When an O atom (bonded to 2 In, 1 Ga and 1 Zn; 2.60 Å from the defect) at an O vacancy holding two H (charge 0; as two H on metals; the missing O was bonded to 2 In and 2 Zn; nearest metals Zn at 2.1 Å, In at 2.2 Å, Zn at 2.6 Å, In at 3.2 Å and Ga at 3.4 Å) in low-density a-InGaZnO4 model with ρ = 5.24 g·cm⁻³ is calculated with r2SCAN (remark: not checked against measurements; a learned potential made the glass; includes a lasting rearrangement of the glass; with the core hole its sign may differ), the initial-state O 1s core-level binding energy shift relative to the O average in the defect-free film is 0.43 eV and the O 1s binding energy shift in the initial-state approximation, relative to the same atom without the defect is -0.08 eV.

We ran HSE06 on a Si dangling bond (backed by two Si and one O) near the interface of HfO2 on Si(001) (0.6 Å into the Si from interface 2, the lower (001) face of Si against HfO2, total charge 0, reaction: Si• + NH3 → Si-NH2 + H) (remark: one path at one site in one model; the bonds that change differ from those named; the released atom ends up bonded, not free; not checked against measurements) and found that its reverse barrier is 0.54 eV.

When Zr substituting for one Si atom at a depth of 2.5 Å in Si-terminated tetragonal MoSi2(112) is calculated with BEEF-vdW on rescaled rev-vdW-DF2 geometries (remark: the same calculation in rev-vdW-DF2 missed its lab check on pure metals), the formation energy of substitutional Zr on the Si site (referenced to the elemental solids) is 1.10 eV and the ΔE_seg (this site minus the equivalent site at 4.4 Å depth) is -0.24 eV.

We ran CCSD(T)//ωB97X-D3(BJ) on the gas-phase dissociation BH3(NCMe) → BH2(NCMe) + H (NCMe: acetonitrile) (remark: not checked against measurements) and found that its bond dissociation energy at 0 K is 3.27 eV.

When polar orthorhombic (Pca21) ZrO2 with Sc on 6.25% of the cation sites and compensating vacancies on 1.56% of the O sites (clamped to the polar phase's (111) plane at -2% biaxial strain, in its own lowest orientation, one quasi-random Zr30Sc2O63 cell) is calculated with r2SCAN+rVV10, the ECN(Sc) is 6.3, the average bond distance of Sc to its bonded neighbors is 2.125 Å, the ECN(Zr) is 6.7, the average bond distance of Zr to its bonded neighbors is 2.129 Å, the ECN(O) is 3.4 and the average bond distance of O to its bonded neighbors is 2.128 Å.

When diffusion of the Ir self-interstitial in bulk CsCl-type IrAl is calculated with PBEsol (remark: not checked against measurements), the activation barrier for migration is 0.61 eV.

When gaseous MoMe3⁻ (quintet, anion of: trimethylmolybdenum) is calculated with ωB97X-D3(BJ) (remark: a ground state's spin is unsure), the Mo partial atomic charge (Hirshfeld) is 0.29 e, the least positive Hirshfeld group charge among the methyl ligands is -0.47 e, the highest signed partial charge on one Me ligand (Hirshfeld partitioning) is -0.40 e, the integrated spin density on the Mo atom (Hirshfeld partitioning) is 3.62, the lowest spin population on any one methyl ligand from Hirshfeld analysis is 0.12 and the maximum Hirshfeld spin population on a single CH3 ligand is 0.13.

When an O atom (in C5H9O2; bonded to C, and to Hf of the surface; one of 2 alike) of reacted tBuCOOH (split into C5H9O2 (on Hf) and H (on O)) on hydroxylated monoclinic HfO2(-111), with 2.3 terminal OH and 2.3 bridging OH per nm² (coverage 0.76 per nm²) is calculated with r2SCAN ΔSCF on r2SCAN+rVV10 geometries (remark: its lab check passed, but had no case like this; other products may be lower), the O 1s BE (vs. E_vac of the adsorbate-free surface, one-point calibration to experiment) is 537.10 eV, the E_B(O 1s) − E_B(substrate O 1s) is 1.90 eV, the initial-state term of ΔE_B(O 1s) relative to the substrate line is 0.92 eV and the relaxation contribution to the O 1s chemical shift with respect to the substrate peak is 0.98 eV.

When a free-standing [100] NW (diameter 0.61 nm) of nickel disilicide (NiSi2) (Fm-3m) (wire stoichiometry Ni4Si8, 12 atoms in the 1D unit cell, temperature 300 K, axial current flow) is calculated with RPBE on rescaled r2SCAN geometries (remark: not checked against measurements; partly reconstructed from the ideal cut; run without spin, though it may be magnetic), the ballistic conductance is 2.55 G₀, the ballistic conductance per unit cross-sectional area is 0.659 ×10¹⁵ S/m², the ballistic conductance per area normalized to the bulk value is 1.16 and the bulk-normalized conductivity (CRTA, same τ as bulk) is 0.469.

We ran ωB97X-D3(BJ) on gaseous CoH2 (name: cobalt dihydride) and found that its centre-to-ligand Co–H distance is 1.605 Å and its H-Co-H bond angle is 180 deg.

When Ta impurity at the bcc-Mo Σ13(510)[001] STGB (solute swapped for a Mo atom 2.2 Å from the plane of the boundary, one per 0.76 nm² of boundary area) is calculated with r2SCAN (remark: this method missed its lab check), the E_seg relative to a substitutional site in bulk Mo (negative if bound) is 0.08 eV.

When the reaction N-SiH(NMe2)2* + NH3 → N-SiH(NH2)(NMe2)* + HNMe2 (co-reactant's ligand exchange; following N-H* + SiH(NMe2)3 → N-SiH(NMe2)2* + HNMe2; the grafted Si is bonded to one NH of the surface) on β-Si3N4(0001) surface with 6.0 NH2/nm² and 6.0 NH/nm² (1.50 nm² supercell) is calculated with rev-vdW-DF2//r2SCAN+rVV10 (remark: r2SCAN+rVV10 missed its lab check on barriers), the transition-state energy relative to the adsorbed state is 1.61 eV, the E_TS relative to separated reactants is 1.25 eV and the E_a,rev (from adsorbed products) is 1.42 eV.

We ran CCSD(T)//ωB97X-D3(BJ) on gas-phase negative ion formation via e⁻ + AlCl2(NCO) → AlCl(NCO) + Cl⁻ (remark: not checked against measurements) and found that its thermochemical threshold at 0 K is 1.51 eV.

When *RhCl3 + *Si → *RhCl2 + *SiCl on Rh(111) is calculated with optB88-vdW//rev-vdW-DF2 (remark: the same calculation in rev-vdW-DF2 missed its lab check; the barrier may be too low, as DFT didn't follow the whole path), the activation barrier with respect to the separately adsorbed reactants is 0.21 eV.

We ran ωB97M(2)//PBE0-D3(BJ) on the gas-phase reaction Mg(OMe)2 + H2O → Mg(OH)(OMe) + MeOH (remark: not checked against measurements; the saddle lies below the separated products; the reactants first form a complex; the barrier from the reactants' complex may be much higher) and found that its H_TS − ΣH(separated reactants) at 298 K, one step is -79.0 kJ/mol.

When the reaction [C6H5N]H* + AlMe3 → [C6H5N]AlMe2* + CH4 (AlMe3 = trimethylaluminium) at a full inhibitor layer of aniline (bound by aniline + OH* → C6H6N* + H2O; 4.5 per nm²), less one molecule per cell, on a-Al2O3 (7.2 OH/nm²) (surface cell area 1.11 nm²) is calculated with HSE06-D3(BJ)//r2SCAN+rVV10 (remark: not checked against measurements; one patch of a glass that a learned potential made; the slab has a lower form), the E_TS relative to the separated reactants is 0.02 eV, the ΔE‡ (from the adsorbed state) is 1.01 eV, the ΔE_rxn (separated reactants → adsorbed products) is -1.16 eV and the reaction energy including product desorption, relative to the separated reactants is -1.22 eV.

When a gallium–arsenic divacancy in zincblende gallium monoarsenide (charge -2, atom: Ga with 4 As at 2.41 to 2.48 Å, 3.9 Å from the defect) is calculated with r2SCAN, the ground-state q_Bader(Ga) is 0.63 e and the change in Ga Bader charge relative to the perfect crystal is -0.04 e.

When N in place of O at the 180° domain wall on (110) in polar orthorhombic (Pca21) HfO2 (with the tetragonal pattern reversed and the polar layers in register, charge -1, defect at (0.25, 0.75, 0.25) of the non-polar parent's cell, 3-fold O site, one defect per 73 Å² of wall) is calculated with HSE06 on r2SCAN+rVV10 geometries (remark: not checked against measurements; uncorrected for its images' field, which can attract the wall), the defect-to-DW binding energy (positive means attraction) is -0.004 eV and the abs(ΔE) between the two domains is 0.003 eV.

We ran PBEsol on P at the Ru/TiN coincidence phase boundary, (0001) plane of Ru against the Ti-terminated (111) plane of TiN (areal solute density 1/1.01 nm⁻², commensurate 16:13 surface cells, θ = 13.9°, ε(TiN) = 0.3%, 0.3%) (remark: the same calculation in r2SCAN missed its lab check; an idealized interface, with no sites tried inside the TiN; the conductor would break within itself first) and found that its change in Griffith work of interfacial separation per solute atom (Rice-Wang, negative if embrittling), solute on the TiN fracture surface is -0.96 eV.

When m-ZrO2 (P21/c) with Ge on 6.25% of cation sites, dopants filling adjacent cation planes in turn normal to the polar-phase b axis (unstrained Zr30Ge2O64 supercell) is calculated with r2SCAN+rVV10 (remark: not checked against measurements), the bulk modulus K (VRH) is 204 GPa and the shear modulus (Voigt–Reuss–Hill average) is 86 GPa.

When interfacial Cl in the Rh(111)/Ta-TaN(0001) coincidence interface (Ta-terminated TaN, WC structure type) (areal solute density 1/1.00 nm⁻², commensurate 16:13 surface cells, θ = 13.9°, ε(TaN) = 1.5%, 1.5%) is calculated with PBEsol (remark: the same calculation in r2SCAN missed its lab check; an idealized interface, with no sites tried inside the TaN; the conductor would break within itself first), the Rice-Wang change in cleavage work per impurity atom (negative when embrittling), impurity left on the Rh side of the cleaved interface is -4.34 eV.

We ran HISS on substitutional germanium on the nitrogen site in wurtzite gallium mononitride (total magnetic moment 1 μB for q = +4 and 2 μB for q = +3, metastable configuration at q = +4) (remark: it has rearranged away from the named sites; one charge is never the lowest (negative U); the same atoms are lower as another defect; the spin is unsure; a lower electronic state was found; such values missed their lab check) and found that its reorganization energy in charge state +4, from the optimized geometry of charge state +3 is 0.95 eV and its reorganization energy in charge state +3, from the optimized geometry of charge state +4 is 2.11 eV.

We ran ωB97X-D3(BJ) on gaseous HfCl3(Me-amd)⁺ (doublet, cation of: trichloro(N,N'-dimethylacetamidinato)hafnium) and found that its smallest ∠(Cl–Hf–N) is 88 deg, its maximum bond angle θ(Cl-Hf-N) is 144 deg and its N-Hf-N bond angle is 55 deg.

When the aqueous-phase reaction of HF2⁻ with Ge(GeH3)2F-GeH3 (Ge cluster model) that breaks the Ge-Ge bond (3 additional explicit water molecules, 1 M etchant, associative mechanism) is calculated with LC-ωPBE-D3(BJ)/SMD//B3LYP-D4 (remark: this method missed its lab check; ωB97M-V's barriers for Ge and SiGe are far above those from measured etch rates), the ΔG‡ at 25 °C (maximum rise in G from the reactants or any prior minimum) is 145.9 kJ/mol and the log10 of the Eyring rate constant per bond (s⁻¹) at 25 °C and 1 M etchant is -12.8.